{"compound": "sodium erbium chloride (Na3ErCl6)", "space_group": "#14", "method": "r2SCAN+rVV10", "rms vibrational amplitude of Cl in the a direction at 298 K [Å]": 0.162, "rms displacement of Cl along the b axis at 298 K [Å]": 0.153, "√⟨u_c²⟩ of Cl at 298 K [Å]": 0.171}
{"compound": "tetragonal potassium antimony hexafluoride", "space_group": "#132", "method": "DFT (r2SCAN)", "remark": "has imaginary modes; without LO-TO splitting", "highest-frequency Γ mode without LO–TO splitting [1/cm]": 685}
{"compound": "groatite (NaCaMn2(HPO4)2(PO4))", "system": "T = 300 K", "method": "r2SCAN+U", "phonon thermal conductivity in the a direction inside one 100 nm grain [W m⁻¹ K⁻¹]": 2.1, "lattice contribution to the thermal conductivity along b within one grain of size 100 nm [W m⁻¹ K⁻¹]": 1.9, "c-axis lattice thermal conductivity of a single 100 nm grain [W m⁻¹ K⁻¹]": 2.1}
{"compound": "SrPt(PO4)2", "space_group": "#15", "method": "DFT (r2SCAN)", "remark": "without LO-TO splitting", "highest-frequency Γ mode without LO–TO splitting [1/cm]": 1210}
{"compound": "cesium rubidium bismuth fluoride (Cs2RbBiF6)", "space_group": "#225", "method": "DFT (r2SCAN)", "remark": "has imaginary modes", "most negative phonon frequency [1/cm]": -77, "max. phonon frequency [1/cm]": 469}
{"compound": "In2VO5", "space_group": "Pna21", "system": "at 300 K", "method": "r2SCAN+U", "upper cut-off frequency enclosing 50% of the integrated spectral thermal conductivity κ(ω) [1/cm]": 57, "upper cut-off frequency enclosing 90% of the integrated spectral thermal conductivity κ(ω) [1/cm]": 176}
{"compound": "GaSiAsS", "space_group": "#156", "method": "r2SCAN+rVV10 and r2SCAN", "Fröhlich α (electrons)": 0.294, "polaron binding energy for electrons [meV]": 12, "effective mass of the electron polaron [m0]": 0.50, "αh": 0.329, "hole polaron stabilization energy [meV]": 13, "effective mass of the hole polaron [m0]": 0.46}
{"compound": "Ac2BiIrO8", "space_group": "P-1", "system": "at 300 K", "method": "DFT (r2SCAN)", "median free path of the heat carriers [nm]": 47, "κ-weighted median phonon speed [km s⁻¹]": 2.3, "median τ of heat-carrying phonons [ps]": 20}